DFT results

α-cristobalite SiO2(101) slab bearing 4.9 single silanols (≡Si-OH) per square nanometer of surface, band of the O-H stretch of weakly hydrogen-bonded OH bonded to Si (one mode per cell) at the reacting site after the step O-SiMe3* + AlMe2(OiPr) → O-AlMe(OiPr)* + SiMe4 (earlier: SiMe3(NMe2) binds at O-H and loses NMe2 as HNMe2), 1.6 nm² surface cell; r2SCAN+rVV10 (remark: such values missed their lab check in r2SCAN+rVV10; the product may have lower forms); harmonic wavenumber 3648 cm-1; harmonic wavenumber with D in place of H 2658 cm-1
Ru(0001), with a quarter layer of O in hcp hollows (2×2), band of the Hf-N stretch of N bonded to two C, Hf and Ru (mixed with the skeletal bend at N bonded to two C, Hf and Ru; one mode per cell) at the reacting site after the step Hf(NMe2)4 → Hf(NMe2)3* + NMe2*, 1.0 nm² cell; rev-vdW-DF2 (remark: such values missed their lab check in r2SCAN+rVV10; the product may have lower forms); harmonic wavenumber 510 cm-1
β-Si3N4(0001) with 6.0 NH2 and 6.0 NH per nm², band of the skeletal bend at CH bonded to two C (the 2nd highest in wavenumber of 3 such; one mode per cell) at the reacting site after the step N-H* + SiPh(OMe)3 → N-SiPh(OMe)2* + MeOH, 1.5 nm² cell; rev-vdW-DF2 (remark: such values missed their lab check in r2SCAN+rVV10; the product may have lower forms); harmonic wavenumber 614 cm-1
a-InGaZnO4 (6.9 OH/nm²), band of the bend of OH bonded to Ga (one mode per cell) at the reacting site before the step O-SnMe3* + H2O → O-SnMe2(OH)* + CH4 (earlier: SnMe4 binds at O-H and loses Me as CH4), 1.2 nm² surface cell; GGA-PBEsol (remark: such values missed their lab check in r2SCAN+rVV10; one small patch, and a learned potential made the glass); harmonic wavenumber 804 cm-1
clean (111) surface of iridium, band of the antisymmetric C-H stretch of CH3 bonded to N (the 2nd highest in wavenumber of 3 such; 8 modes per cell) at the reacting site after the step Hf(NMe2)4 → Hf(NMe2)3* + NMe2*, 1.0 nm² surface cell; GGA-PBEsol (remark: such values missed their lab check in r2SCAN+rVV10; the product may have lower forms); harmonic wavenumber (intensity-weighted mean) 2943 cm-1
Si (001) (2×1 phase, H-capped elsewhere), band of the antisymmetric Si-H stretch of SiH3 bonded to Ge (2 modes per cell) at the reacting site after the step SiH3CH3(g) → SiH3* + CH3* (at the two atoms of one dimer (bare Si and bare Ge)), 2.4 nm² surface cell; GGA-PBEsol (remark: the product may have lower forms); harmonic wavenumber (intensity-weighted mean) 2148 cm-1
hydroxylated m-HfO2(-111) (2.3 terminal OH and 2.3 μ-OH per nm²), band of the O-H stretch of OH bonded to two Hf (one mode per cell) at the reacting site after the step O-H* + RuCp2 → O-Ru(C5H5)* + CpH, 1.3 nm² surface cell; GGA-PBEsol (remark: such values missed their lab check in r2SCAN+rVV10; the product may have lower forms); harmonic wavenumber 3640 cm-1
beta-gallium oxide, Li–S defect pair (LiGa–SO), charge +2, at a 6-fold site of Ga and a 4-fold site of O, C1 but nearly Cs symmetry, local vibrational mode: the highest of 2; HSE06 at r2SCAN's lattice (remark: its lab check passed, but had no case like this); harmonic wavenumber 934 cm-1